The (100) surface of CoTa2O6 in P42/mnm (ending in 3 O over CoTa2, from the bulk band edges) was studied in r²SCAN+U, where its electron affinity equals 5.0 eV. Li on Ca's site in CaCN2 in R-3m (in the growth that favours it most) was studied in r²SCAN with HSE06 band edges (remark: further charges may be stable), where its ΔE_f(q = 0) with the Fermi energy at the VBM equals 2.84 eV and its ΔE_f(q = -1) with the Fermi energy at the VBM equals 3.79 eV.